ScCuOS (P4/nmm, no. 129), (101) facet, 13.2-Å-thick slab; DFT (LDA); computed direct band gap: 1.498 eV
FeBiO4 (I4_1md, no. 109); DFT-PBEsol; density of states N(E) averaged over approximately EF ± 0.4 eV: 0.218 states/eV per atom; spin polarisation of the electronic states near the Fermi level: -33.32 %; isotropic shear modulus μ (Hill approximation): 38.32 GPa; Hill-averaged Young's modulus: 103.0 GPa; elastic constant C11: 193.9 GPa; elastic constant C12: -2.45 GPa
YNi2CuGa4 (R-3m), (10-10) surface, 4.7 Å film; hybrid DFT (HSE06); density of states N(E) averaged over approximately EF ± 0.2 eV: 0.235 states/eV per atom
Hf2Zr2O (P4/mmm, no. 123), neutral Va_Hf defect (14-fold site), 40-atom supercell, elemental reference states; rev-vdW-DF2 (remark: doubtful: it includes the strain energy of another functional's geometry); E_form: 2.62 eV
W2MoReS8 (Imm2, no. 44), neutral Mo_W defect, 24-atom supercell, elemental reference states; r²SCAN+rVV10; E_form: -0.25 eV
BaLa2Pt (R-3m, no. 166), (11-20) facet, 8.4-Å-thick slab; HISS (remark: doubtful: it includes the strain energy of another functional's geometry); surface energy σ: 0.67 J/m^2
Co2WSi2 (I4/mmm, no. 139), Mo_W defect, 1-in-5 replacement; DFT-PBEsol; substitution energy: -0.60 eV
Co2Cu2Al (I4/mmm, no. 139); DFT (r2SCAN) (remark: doubtful: it relaxed to a cell whose proportions differ from the given one's by over 8%); speed of sound (longitudinal, polycrystalline): 5.524 km s⁻¹; polycrystalline transverse sound velocity: 2.720 km s⁻¹; ΘD (elastic): 400.2 K